DFT results

Calculations on Cd3BeSe4 (P-43m, No. 215) with r2SCAN+SOC yield a undoped Seebeck coefficient with scattering by density of states (900 K) of -837 μV/K. Calculations on W7Mo (Im-3m, No. 229) with r²SCAN yield a resistivity at 300 K of 5.3 μΩ cm. With r2SCAN+SOC, we obtain for HfTiSe4 (P2/m, No. 10) (remark: The undoped crystal's own electrons and holes change the coefficient by 10 μV/K or more up to 10¹⁹ per cm³ at 300 K, up to 10²⁰ at 600 K and up to 10²⁰ at 900 K, and the second set's often at heavier doping and lower temperature too. Those values hang on the overlap, and on giving electrons and holes the same relaxation time. r2SCAN can close a real gap. HSE06 gives these bands a gap of 0.27 eV) a undoped Seebeck coefficient (best conducting, 300 K) of -13 μV/K, a undoped Seebeck coefficient (best conducting, 600 K) of -23 μV/K, a undoped Seebeck coefficient (best conducting, 900 K) of -26 μV/K, a undoped Seebeck coefficient (second, 300 K) of 35 μV/K, a undoped Seebeck coefficient (second, 600 K) of 31 μV/K and a undoped Seebeck coefficient (second, 900 K) of 23 μV/K. Calculations on La2ScSbO7 (Imma, No. 74) (T = 300 K) with r²SCAN yield a median free path (heat carriers) of 36 nm, a median speed (heat carriers) of 3.2 km/s and a median lifetime (heat carriers) of 8.1 ps. With r²SCAN, we obtain for SrCaLaSbO6 (Pc, No. 7) a rms displacement at 298 K (Sr, a) of 0.083 Å, a rms displacement at 298 K (Sr, b) of 0.083 Å, a rms displacement at 298 K (Sr, c) of 0.085 Å, a rms displacement at 298 K (Ca, a) of 0.071 Å, a rms displacement at 298 K (Ca, b) of 0.070 Å and a rms displacement at 298 K (Ca, c) of 0.072 Å. With HSE, we obtain for LiSr3As2H (Pnma) an electronic permittivity of 6.77, a refractive index of 2.60, a birefringence of 0.034, a reflectance below the gap of 0.198 and an electronic polarisability of 26.7 Å³ per formula unit. With r2SCAN+SOC, we obtain for holes in zircon (ZrSiO4) a Seebeck coefficient at 600 K (doping 1e+18 per cm³) of 751 μV/K, a Seebeck coefficient at 600 K (doping 1e+19 per cm³) of 553 μV/K, a Seebeck coefficient at 600 K (doping 1e+20 per cm³) of 357 μV/K and a Seebeck coefficient at 600 K (doping 1e+21 per cm³) of 185 μV/K. Calculations on CaGaAlSe4 (P4/nbm, No. 125) (T = 600 K) with r2SCAN+rVV10 yield a median free path (heat carriers) of 10 nm, a median speed (heat carriers) of 2.3 km/s and a median lifetime (heat carriers) of 4.0 ps. Calculations on Sr2LuRuO6 (P2_1/c, No. 14) (T = 300 K) with r²SCAN yield a frequency below which heat is carried in 100 nm grains (50%) of 73 cm-1 and a frequency below which heat is carried in 100 nm grains (90%) of 202 cm-1. With r2SCAN+U, we obtain for NiSeO3 (nickel(II) selenite) (Pnma, No. 62) (T = 600 K) a lattice thermal conductivity of 3.5 W/(m K), an isotopically pure lattice thermal conductivity of 3.6 W/(m K), a lattice thermal conductivity in 100 nm grains of 3.0 W/(m K), a lattice thermal diffusivity of 1.0 mm²/s, an isochoric heat capacity of 3.48 MJ/(m³ K) and a heat capacity weighted anharmonic linewidth percent of frequency of 4.0. Calculations on Nb2Co2GaBi (I-42d, No. 122) with r2SCAN+SOC (remark: The undoped crystal's own electrons and holes change the coefficient by 10 μV/K or more up to 10¹⁹ per cm³ at 900 K, and the second set's often at heavier doping and lower temperature too. Those values hang on the gap, and on giving electrons and holes the same relaxation time. HSE06 gives these bands a gap of 1.25 eV) yield a undoped carriers of each sign (600 K) of 1.2e+16 per cm³ and a undoped carriers of each sign (900 K) of 1e+18 per cm³. Calculations on the Zr 3d core level of L21 Cu2ZrIn (reference: zirconium, in space group 194) with r²SCAN yield a binding energy from the Fermi level of 179.55 eV, a binding energy shift of 0.75 eV, an initial state part of the shift of 0.85 eV and a screening part of the shift of -0.10 eV. With r2SCAN+SOC, we obtain for Li3CuO3 (P4_2/mnm, No. 136) (remark: The undoped crystal's own electrons and holes change the coefficient by 10 μV/K or more up to 10¹⁸ per cm³ at 900 K, and the second set's often at heavier doping and lower temperature too. Those values hang on the gap, and on giving electrons and holes the same relaxation time. r2SCAN usually makes a gap too narrow. HSE06 gives these bands a gap of 2.91 eV; The holes are so heavy that they may hop rather than move in bands, which the calculation assumes) a undoped carriers of each sign (900 K) of 1.2e+17 per cm³. Calculations on Mn2FeCr3O8 (R-3m, No. 166) with HSE yield an electronic permittivity of 4.66, a refractive index of 2.16, a birefringence of 0.022, a reflectance below the gap of 0.135 and an electronic polarisability of 19.9 Å³ per formula unit. With HSE06+SOC, we obtain for holes in CuSnAsS4 (Imma, No. 74) a Seebeck coefficient at 300 K (doping 1e+18 per cm³) of 627 μV/K, a Seebeck coefficient at 300 K (doping 1e+19 per cm³) of 429 μV/K, a Seebeck coefficient at 300 K (doping 1e+20 per cm³) of 236 μV/K and a Seebeck coefficient at 300 K (doping 1e+21 per cm³) of 62 μV/K. Calculations on Cu2HfTe2Se (C2/m, No. 12) with r²SCAN yield a rms displacement at 298 K (Te, a) of 0.092 Å, a rms displacement at 298 K (Te, b) of 0.098 Å, a rms displacement at 298 K (Te, c) of 0.089 Å, a rms displacement at 298 K (Se, a) of 0.097 Å, a rms displacement at 298 K (Se, b) of 0.093 Å and a rms displacement at 298 K (Se, c) of 0.098 Å.